At the SevenNet-0 (machine-learned potential) level, Pb₂ZrTiO₆ [Pmm2] (+3% biaxial strain parallel to (001)) shows a mean in-plane stress σ_∥ (positive = tensile) of 1.893 GPa.